H_i close to the Si(001)–Si3N4 boundary, depth 0.3 Å in Si (interface 2), bonded to 1 N in charge state +1 and to 1 Si in charge state -1
functional: TASK
remark: one site in one model; the H stays a proton, with its electrons on the stack's own atoms; the same calculation in HSE06 missed its lab check
Hubbard U of the defect level, U_eff, with q = 0 as the middle charge state: -0.78 eV

an O vacancy near the interface of orthorhombic Hf0.5Zr0.5O2(100) on amorphous SiO2, 5.7 Å into the orthorhombic Hf0.5Zr0.5O2 from interface 2, at a site bonded to 2 Hf + 1 Zr
functional: TASK
remark: one site in one model; the same calculation in HSE06 missed its lab check
Hubbard U of the defect level, U_eff, with q = -1 as the middle charge state: -0.15 eV

self-localized holes in the peroxide configuration (q = +2) in an amorphous In-Ga-O network with 1 In to every 1 Ga, on atoms no more than a few Å from an O site at the VB top that originally had one Ga–O bond of 1.85 Å and In–O bonds of 2.02 and 2.22 Å
functional: HSE06
remark: a learned potential made the glass; not checked against measurements, and a related check on crystals missed; a single hole may be bound too weakly; one site in one model
effective two-electron correlation energy (U_eff): -1.25 eV

Ga vacancy near the pseudomorphic Al0.5Ga0.5N/GaN(0001) interface, 6.0-Å depth in Al0.5Ga0.5N relative to interface 2, where Al0.5Ga0.5N meets the (000-1) N-face of GaN, 4 bonds to N
functional: HSE06
remark: one site in one model; this method missed its lab check
Hubbard U of the defect level, U_eff, with q = -1 as the middle charge state: 0.40 eV

nitrogen-on-oxygen substitutional defect in amorphous indium-gallium-zinc oxide (In:Ga:Zn molar ratio of 2:2:1), former O site (originally 3 × In at 2.12/2.19/2.25 Å, 1 × Zn at 2.13 Å)
functional: r2SCAN
remark: a learned potential made the glass; not checked against measurements, and a related check on crystals missed; a single hole may be bound too weakly; one site in one model
effective two-electron correlation energy (U_eff): -0.37 eV

N_O in amorphous In-Zn oxide (In:Zn = 1:3), at the oxygen site bound to zinc at 1.92 and 2.15 Å and to indium at 2.17 and 2.43 Å prior to defect formation
functional: DD-PBE0
remark: a learned potential made the glass; not checked against measurements, and a related check on crystals missed; a single hole may be bound too weakly; one site in one model; includes a lasting rearrangement of the glass
effective two-electron correlation energy (U_eff): -0.41 eV

O_i defect in amorphous In-Ga-Zn oxide, cation ratio In:Ga:Zn = 2:1:2, site whose q = 0 relaxed structure is a peroxide, cation distances 1.99 Å (Zn) and 1.99 Å (Zn) for one O, 1.96 Å (Zn) and 2.24 Å (In) for the other
functional: r2SCAN
remark: a learned potential made the glass; not checked against measurements, and a related check on crystals missed; a single hole may be bound too weakly; one site in one model; a lower form of another sort isn't counted
effective two-electron correlation energy (U_eff): -0.93 eV

O interstitial in low-density amorphous InGaZnO4 (5.24 g/cm³), peroxide-type site, coordination in charge state 0: O_a (Ga 1.86 Å, In 2.18 Å), O_b (Zn 2.02 Å, In 2.18 Å)
functional: HSE06 (relaxed in HSE06)
remark: a learned potential made the glass; not checked against measurements, and a related check on crystals missed; one site in one model
effective two-electron correlation energy (U_eff): -0.78 eV

O vacancy near the interface of SiO2 on the (0001) and (000-1) faces of 4H-SiC, 3.4 Å deep in amorphous SiO2 measured from interface 1, SiO2 on the (0001) Si face of 4H-SiC, site bonded to 2 Si atoms
functional: HISS
remark: one site in one model; the same calculation in HSE06 missed its lab check
Hubbard U of the defect level, U_eff, with q = +1 as the middle charge state: -0.38 eV

interstitially incorporated O2 molecule in amorphous indium-gallium oxide (In:Ga molar ratio of 3:1), site: beside a void, form at q = 0: triplet O2, metal bonds: none on either O
functional: HSE06
remark: a learned potential made the glass; not checked against measurements, and a related check on crystals missed; one site in one model
effective two-electron correlation energy (U_eff): -0.27 eV

(110)-oriented Si with a HfO2/SiO2 stack on top, Si dangling bond (backed by three Si, a centre of the Pb family) near the interface, bottom interface Si(110)/SiO2, no. 4, 0.9 Å on the Si side
functional: TASK
remark: one site in one model; the same calculation in HSE06 failed its lab check
Hubbard U of the defect level, U_eff, with q = 0 as the middle charge state: 0.93 eV

nitrogen-on-oxygen substitutional defect in amorphous indium-gallium-zinc oxide (In:Ga:Zn molar ratio of 3:1:2), O site originally coordinated by three In atoms at 2.07, 2.13 and 2.15 Å
functional: DD-PBE0
remark: a learned potential made the glass; not checked against measurements, and a related check on crystals missed; a single hole may be bound too weakly; one site in one model; includes a lasting rearrangement of the glass
effective two-electron correlation energy (U_eff): 0.99 eV

a Ge vacancy near the interface of SiO2 on relaxed Si0.75Ge0.25(001), 7.9 Å into the Si0.75Ge0.25 from interface 1, at a site bonded to 1 Ge + 3 Si
functional: TASK
remark: one site in one model; the same calculation in HSE06 missed its lab check
Hubbard U of the defect level, U_eff, with q = +1 as the middle charge state: 0.48 eV
Hubbard U of the defect level, U_eff, with q = 0 as the middle charge state: 0.32 eV

N on O's site in amorphous In-Ga-Zn oxide (In:Ga:Zn = 2:1:3), at an O site originally bonded to In at 2.19 Å, In at 2.22 Å, In at 2.23 Å, In at 2.25 Å
functional: HSE06
remark: a learned potential made the glass; not checked against measurements, and a related check on crystals missed; a single hole may be bound too weakly; one site in one model; includes a lasting rearrangement of the glass
effective two-electron correlation energy (U_eff): 0.00 eV

interface-adjacent O vacancy in the Al2O3/4H-SiC(0001) heterostructure, interface 2, 4H-SiC (000-1) (C face)/amorphous Al2O3, d = 2.2 Å into the Al2O3, site bonded to 3 Al atoms
functional: HISS
remark: one site in one model; includes a wider rearrangement of the stack; not converged with the cell's size; a lower structure may be missing; the same calculation in HSE06 missed its lab check
Hubbard U of the defect level, U_eff, with q = +1 as the middle charge state: 0.08 eV

interstitial O in amorphous In-Ga-Zn oxide (In:Ga:Zn = 1:1:2), at a site where it rests at charge 0 as a peroxide ion, with O bonded to Ga at 1.90 Å, In at 2.47 Å, and O bonded to Ga at 1.89 Å, Zn at 2.03 Å
functional: HSE06
remark: a learned potential made the glass; not checked against measurements, and a related check on crystals missed; a single hole may be bound too weakly; one site in one model; includes a lasting rearrangement of the glass; a lower form of another sort isn't counted
effective two-electron correlation energy (U_eff): -1.75 eV

defect of charge +2 consisting of holes self-trapped as a peroxide in an amorphous oxide of indium, gallium and zinc in the atomic ratio 1:3:6, within a few Å of an O site at the valence band maximum, originally coordinated to four Zn atoms at 1.96, 1.96, 2.02 and 2.04 Å
functional: DD-PBE0
remark: a learned potential made the glass; not checked against measurements, and a related check on crystals missed; a single hole may be bound too weakly; one site in one model; a lower form of another sort isn't counted
effective two-electron correlation energy (U_eff): -0.98 eV

interstitial H near the Si0.5Ge0.5/Si(001) heterointerface, Si0.5Ge0.5 coherent with the Si substrate, 6.8 Å into Si from interface 1, 2 Si bonds at q = +1, 1 Si bonds at q = -1
functional: r2SCAN
remark: one site in one model; the same calculation in HSE06 missed its lab check
Hubbard U of the defect level, U_eff, with q = 0 as the middle charge state: -0.12 eV

nitrogen-on-oxygen substitutional defect in amorphous indium-gallium-zinc oxide (In:Ga:Zn molar ratio of 1:1:4), at the oxygen site with four zinc nearest neighbours at 1.94, 1.99, 2.01 and 2.02 Å prior to defect formation
functional: HSE06
remark: a learned potential made the glass; not checked against measurements, and a related check on crystals missed; a single hole may be bound too weakly; one site in one model; may include the glass's own relaxation; includes a lasting rearrangement of the glass
effective two-electron correlation energy (U_eff): 0.02 eV

interstitial O near the interface of amorphous Al2O3 on amorphous InGaZn4O7, 7.0 Å into the amorphous InGaZn4O7 from interface 2, bonded to 1 In + 3 Zn at charge +2, bonded to 1 Ga + 2 In + 1 Zn at charge -2
functional: TASK
remark: one site in one model; the defect moves or rebonds away from this site; not converged with the cell's size; the same calculation in HSE06 missed its lab check
Hubbard U of the defect level, U_eff, with q = -1 as the middle charge state: -0.26 eV

nitrogen-on-oxygen substitutional defect in amorphous indium-gallium-zinc oxide (In:Ga:Zn molar ratio of 2:3:1), former O site (originally 2 × Ga at 1.88/2.02 Å, 1 × Zn at 2.12 Å, 1 × In at 2.22 Å)
functional: r2SCAN
remark: a learned potential made the glass; not checked against measurements, and a related check on crystals missed; a single hole may be bound too weakly; one site in one model
effective two-electron correlation energy (U_eff): 0.16 eV

interstitial O near the interface of amorphous HfO2 on amorphous InGaZnO4, 1.4 Å into the amorphous InGaZnO4 from interface 1, bonded to 1 O at charge +2, bonded to 1 Ga + 3 Zn at charge -2
functional: r2SCAN
remark: one site in one model; includes a wider rearrangement of the stack; the defect moves or rebonds away from this site; the same calculation in HSE06 missed its lab check
Hubbard U of the defect level, U_eff, with q = 0 as the middle charge state: 1.32 eV
Hubbard U of the defect level, U_eff, with q = -1 as the middle charge state: -0.26 eV

an interstitial O2 molecule in amorphous In-Ga oxide (In:Ga = 1:2), at a site beside a void where it rests at charge 0 as a triplet O2 molecule, with O bonded to In at 2.48 Å, and O bonded to no metal
functional: HSE06
remark: a learned potential made the glass; not checked against measurements, and a related check on crystals missed; one site in one model
effective two-electron correlation energy (U_eff): 0.08 eV

N vacancy near the interface of Si3N4 on polar GaN surfaces, GaN (0001) Ga-face against Si3N4, interface 1, 1.4 Å into GaN, site bonded to 4 Ga
functional: HISS
remark: one site in one model; the same calculation in HSE06 missed its lab check
Hubbard U of the defect level, U_eff, with q = +2 as the middle charge state: -0.16 eV
Hubbard U of the defect level, U_eff, with q = +1 as the middle charge state: 2.76 eV
Hubbard U of the defect level, U_eff, with q = 0 as the middle charge state: 0.18 eV